Q: What does HSE06 give for interstitial W in diamond cubic Si (space group Fd-3m) (charge +1, spin 1/2, about C3v symmetry, nucleus: W with 10 Si at 2.43 to 2.79 Å, part of the defect and with the most spin) (remark: transition-metal guests' couplings missed their lab check; sensitive to the k-mesh; rough, as it's sensitive to the k-mesh; the orbital term is left out, and may be large; the isotropic part lacks core polarization; in a test radical the isotropic part was over 25% off the all-electron value)?
A: The axial ¹⁸³W hyperfine coupling b (A∥ = a + 2b) is 9.61 MHz.

Q: What does r2SCAN+rVV10//rev-vdW-DF2 give for the formation of Si(CH3)3* and N(CH3)2* from Si(CH3)3(N(CH3)2)* on the (110)-oriented W surface (remark: not checked against measurements)?
A: The reaction energy (each species adsorbed separately) is -1.30 eV.

Q: What does ωB97M-V/SMD//B3LYP-D4 give for the aqueous cleavage of the Si-H bond of Si-H on the dimer of a nine-atom cage cut from Si(100) and capped with H (a cluster model of silicon) by HF (3 extra explicit H2O, [etchant] = 1 M, direct route, no adduct) (remark: this method missed its lab check; the change with temperature is unreliable)?
A: The Gibbs energy barrier at 80 °C (largest rise from the reactants or any minimum reached first) is 131.2 kJ/mol and the log10 of the Eyring rate per bond in s⁻¹ (80 °C, 1 mol/L of etchant) is -6.5.

Task: estimate the HSE06 (relaxed in HSE06) result for one N atom replacing one O atom in amorphous In-Ga-Zn oxide (In:Ga:Zn atomic ratio 1:1:2) (O site, pre-defect nearest-neighbor distances 1.94 Å (Zn), 2.00 Å (Zn), 2.12 Å (In), 2.14 Å (Ga)) (remark: a learned potential made the glass; not checked against measurements, and a related check on crystals missed; one site in one model).
Answer: transition level below conduction band (+1/0) 1.37 eV, transition level below conduction band (0/-1) 1.34 eV, transition level above valence band (+1/-1) 1.24 eV, transition level above valence band (+1/0) 1.23 eV and transition level above valence band (0/-1) 1.26 eV

Q: What does PBE0-D3(BJ)//ωB97X-D3(BJ) give for the gas-phase dissociation SiMeEt → SiMe + C2H5 (remark: not checked against measurements)?
A: The bond dissociation energy at 0 K is 2.86 eV.

Task: estimate the transition-state theory on ωB97M-V//r2SCAN+rVV10 result for the reaction Ru(cymene)(chd) → Ru(cymene)* + chd (Ru(cymene)(chd) = (1,3-cyclohexadiene)(p-cymene)ruthenium) on β-Si3N4(0001) with 6.0 × 10¹⁴ cm⁻² OH and 6.0 × 10¹⁴ cm⁻² NH (surface cell area 1.50 nm², p = 10 Pa) (remark: r2SCAN+rVV10 missed its lab check on sticking probabilities; a lower path may exist; from a constrained structure, not a true saddle; the slab has a lower form; with estimated vibrations).
Answer: log10 of the net rate per site in s⁻¹, ignoring competing reactions (150 °C) -31.0, log10 of the net rate per site in s⁻¹, ignoring competing reactions (250 °C) -25.4, log10 of the net rate per site in s⁻¹, ignoring competing reactions (350 °C) -21.6 and log10 of the net rate per site in s⁻¹, ignoring competing reactions (450 °C) -18.8

Task: estimate the HSE06//r2SCAN+rVV10 result for a rearranged configuration of clean monoclinic HfO2(001) after Cl-for-O substitution (2.8 O nm⁻², 2 Cl per O) (1.05 nm² surface cell) (remark: a rebuilt layer, which a real surface needn't reach).
Answer: shift of the vacuum level from the unmodified surface (against the potential deep in the slab) 0.07 eV

Q: What does rev-vdW-DF2 give for the reaction NH3* → NH2* + H* on Mo(110) precovered with 1.7 PhEt per nm² (1.75 nm² cell, PhEt: ethylbenzene) (remark: this method missed its lab check on clean surfaces' barriers; the search may have missed a lower arrangement of the layer; any barrier to entering the layer is left out)?
A: The energy of the transition state relative to the gas-phase reactant is -0.16 eV.